diamond-cubic Ge [Fd-3m], vacancy of Ge next to interstitial H, at the measured lattice, charge 0, spin 1/2, about Cs symmetry, nucleus: Ge with 3 Ge at 2.46 to 2.48 Å and 1 H at 2.75 Å, with the most spin
functional: DFT-HSE06
remark: probably depends on the cell's size; sensitive to the k-mesh; rough, as it's sensitive to the k-mesh; the isotropic part lacks core polarization
a_iso(⁷³Ge): -169 MHz
b(⁷³Ge) (hyperfine tensor with A∥ = a + 2b): -15.8 MHz

quartz-type GeO2, substitutional magnesium on the germanium site (Mg_Ge), charge +1, spin 3/2, about C2 symmetry, nucleus: Ge with 4 O at 1.73 to 1.75 Å, 4.03 Å from the atom with the most spin, mean of 2 alike
functional: DFT-HSE06
remark: a lower, rearranged state exists; the ground state is unsure; the isotropic part lacks core polarization
a_iso(⁷³Ge): 4.69 MHz
b(⁷³Ge) (hyperfine tensor with A∥ = a + 2b): -0.03 MHz